First-principles data

We ran a learned potential, at 300 K with vibrations, on a structure that the potential relaxed and DFT didn't on BaMn<sub>2</sub>O<sub>9</sub>P<sub>2</sub> (Pnma) and found that its volume at 300 K with vibrations by a learned potential is 13.27 Å³ per atom.